Calculated properties

tetragonal AuPd₆Zr (P4/mmm) by DFT (r2SCAN) -> g(EF) 0.52 per eV per atom
orthorhombic GaYbCsTe₃ (Cmcm) by r2SCAN+rVV10 -> Yb-5d N(EF) per eV per Yb atom 0.040, Yb-4f N(EF) per eV per Yb atom 3.62, Ga-4s N(EF) per eV per Ga atom 0.15, Ga-4p N(EF) per eV per Ga atom 0.082, Te-5s N(EF) per eV per Te atom 0.008, Te-5p N(EF) per eV per Te atom 0.071
tetragonal Ga₂InTe₄ (I4̄2m) by r2SCAN+rVV10 -> optical absorption per unit volume of a small spherical particle in water between 400 and 700 nm 7.3 μm²/μm³, optical absorption per unit volume of a small spherical particle in water between 700 and 1350 nm 8.9 μm²/μm³
Y3InS (Cmcm) by r2SCAN+rVV10 -> mean atomic volume 26 Å^3/atom
Ru7B3 (P63mc) by DFT (r2SCAN) -> number of 4d electrons per ruthenium atom in filled states 7.1, occupied Ru 4d band centre relative to EF -3.38 eV, number of 2p electrons per boron atom in filled states 2.4, occupied B 2p band centre relative to EF -4.94 eV
Zr2TiAl (P4/mmm) by DFT (r2SCAN) -> net spin moment 0.0 μB per atom
monoclinic Nb₂AuS₆ (C2/m) by r2SCAN+rVV10 -> avg. Bader vol. (Au) 19.6 Å³, avg. Bader vol. (Nb) 11.8 Å³, avg. Bader vol. (S) 22.5 Å³
monoclinic BiLuYb₂O₆ (P2₁/c) by DFT (r2SCAN) -> EFG tensor eigenvalue Vzz for Lu -19.1 ×10²¹ V/m², Lu quadrupolar asymmetry parameter ηQ 0.56, absolute value of the nuclear quadrupole coupling constant of lutetium 1608 MHz, highest nuclear quadrupole resonance frequency of lutetium 333 MHz, EFG tensor eigenvalue Vzz for Bi 24.3 ×10²¹ V/m², Bi quadrupolar asymmetry parameter ηQ 0.52
C10H20Cl2CuN4O10 (P-1) by r2SCAN+rVV10 -> EFG tensor eigenvalue Vzz for Cu -6.97 ×10²¹ V/m², Cu quadrupolar asymmetry parameter ηQ 0.42, absolute value of the nuclear quadrupole coupling constant of copper 37.1 MHz, highest nuclear quadrupole resonance frequency of copper 19.1 MHz, EFG tensor eigenvalue Vzz for Cl 35.2 ×10²¹ V/m², Cl quadrupolar asymmetry parameter ηQ 0.16
hexagonal ScFrPo₂ (P6₃/mmc) by r2SCAN+rVV10 -> distance between the nearest scandium and polonium atoms 3.05 angstrom, distance between the nearest francium and polonium atoms 3.87 angstrom
monoclinic K₂MoO₃(C₂O₄)·H₂O (P2₁/c) by r2SCAN+U+rVV10 -> mean atomic volume 13 Å^3/atom
monoclinic Fe₂La₃Si₄ (C2/m) by DFT (r2SCAN) -> stiffness coefficient c44 41.5 GPa, stiffness coefficient c55 39.8 GPa, stiffness coefficient c66 57.8 GPa, stiffness coefficient c15 9.6 GPa, stiffness coefficient c25 0.3 GPa, stiffness coefficient c35 4.1 GPa
monoclinic InCe₂KBr₈ (P2/m) by r2SCAN+U -> energy above the convex hull 64 meV atom⁻¹, ρ 3.73 g/cm^3
orthorhombic PtNi₂W (Pnma) by DFT (r2SCAN) -> free-carrier plasma energy without interband screening 3.53 eV, lowest principal unscreened plasma frequency 2.27 eV, percentage of solar radiation absorbed by an opaque slab 39 %, visible light transmittance of a 10 nm film 10 %, width of the hyperbolic region 0.00 eV, mean imaginary part of the interband dielectric function from 800 to 2500 nm 36
GdSBr (P21/c) by r2SCAN+rVV10 shifted to the HSE06 gap -> long-wavelength index of refraction 2.25, electronic dielectric constant 5.04, optical constant n at 589 nm 2.34, optical birefringence (λ → ∞) 0.115, 589 nm birefringence 0.141, constringence 18
triclinic PuMg₂RbCl₈ (P1̄) by hybrid DFT (HSE06) -> computed direct band gap 3.66 eV
rhombohedral Mn₃GeI₈ (R3̄m) by r2SCAN+U+rVV10 -> largest sphere-integrated spin magnetisation 4.63 Bohr magnetons
monoclinic La₅Se₅S₂ (C2/m) by r2SCAN+rVV10 -> interband ε2 at 3 eV 1.7, interband ε2 at 5 eV 8.6
triclinic C₁₅H₁₀ClNO₂ (P1̄) by r2SCAN+rVV10 -> stiffness coefficient c45 0.0 GPa, stiffness coefficient c46 0.0 GPa, stiffness coefficient c56 0.2 GPa
FeCo2B (Pnma) by DFT (r2SCAN) -> rigidity modulus 112 GPa, elastic modulus 290 GPa, Poisson's ratio 0.29, ρ 8.05 g/cm^3, K 233 GPa, universal elastic anisotropy index 0.37
Y2MgF8 (C2/m) by DFT (r2SCAN) -> number of 4d electrons per yttrium atom in filled states 0.9, yttrium 4d band centre (filled states only, valence band top at zero) -2.49 eV, number of 2p electrons per fluorine atom in filled states 5.6, fluorine 2p band centre (filled states only, valence band top at zero) -1.73 eV
RbNb3O6(TeO3)2 (Pbcm) by r2SCAN with spin–orbit coupling -> electronic band gap at the r2SCAN+SOC level 2.94 eV
Sr2Ta2O5N (P4/mmm) by DFT (r2SCAN) -> avg. Bader vol. (Sr) 16.3 Å³, avg. Bader vol. (Ta) 9.5 Å³, avg. Bader vol. (O) 12.9 Å³, avg. Bader vol. (N) 14.7 Å³
LuRuGa2 (P21/m) by DFT (r2SCAN) -> number of 5d electrons per lutetium atom in filled states 2.1, occupied Lu 5d band centre relative to EF -2.76 eV, number of 4f electrons per lutetium atom in filled states 14, occupied Lu 4f band centre relative to EF -4.72 eV, number of 4d electrons per ruthenium atom in filled states 7.5, occupied Ru 4d band centre relative to EF -2.15 eV